{"compound": "SnGeSSe₃", "system": "Al substitutional on Ge in a sheet, with 25% aluminum", "method": "PBEsol", "remark": "doubtful", "workfunction [eV]": 5.8}
{"compound": "TiCrO4", "space_group": "Cmmm", "system": "(100) surface, 6.4 Å film", "method": "optB88-vdW", "workfunction [eV]": 6.3}
{"compound": "Bi2Sb2S3Te3", "system": "Hf substituting for Sb (site 1 of 2) in a sheet, 1 in 4", "method": "PW91", "remark": "doubtful", "workfunction [eV]": 4.6}
{"compound": "NiAuSn₈(010) surface", "space_group": "C222", "system": "thickness t = 5.7 Å", "method": "PBEsol", "remark": "doubtful: the k-mesh, or the interpolation on it, may be too coarse", "workfunction [eV]": 4.0}